DFT results

Task: estimate the PBEsol on r2SCAN+rVV10 geometries result for anatase TiO2 ((001) film at -3% biaxial strain, space group I41/amd, the ideal anatase cell's axes a ≤ b) (remark: this method missed its lab check).
Answer: optical permittivity along a 6.77, optical permittivity along b 6.77 and optical permittivity along c 6.07